First-principles data

LiLu2RuO6 in P21/c, -2.4% uniaxial strain along [010] / r²SCAN (remark: without LO-TO splitting) / highest zone-center phonon frequency 696 cm⁻¹
InGa3P3Sb in R3m / PET-OMAD-S (machine-learned potential) (remark: without LO-TO splitting) / highest zone-center phonon frequency 353 cm⁻¹
CuAlSn2O6 in R3 / DFT-LDA (remark: without LO-TO splitting) / highest zone-center phonon frequency 642 cm⁻¹
Mo2PdSi3 in Amm2, on the lattice of Mo2GeSi3 / SevenNet-l3i5 (machine-learned potential) (remark: without LO-TO splitting) / highest zone-center phonon frequency 383 cm⁻¹
Pb5S4Te in C2/m / PET-OMAD-S (machine-learned potential) (remark: without LO-TO splitting) / highest zone-center phonon frequency 206 cm⁻¹
Ti2FeB6 in R-3m / GGA-PBEsol (remark: without LO-TO splitting) / highest zone-center phonon frequency 940 cm⁻¹
ZrLiAg in P4/nmm / GGA-PBEsol (remark: without LO-TO splitting) / highest zone-center phonon frequency 360 cm⁻¹
Cu2InBS4 in I-4 / GGA-PBEsol (remark: without LO-TO splitting) / highest zone-center phonon frequency 596 cm⁻¹